DFT results

r2SCAN predicts that substitutional boron on the indium site in bixbyite diindium trioxide (Ia-3) (host In site symmetry: C2, defect charge: +2, relaxed B position: off-site) has a displacement of B from the lattice site of 0.82 Å.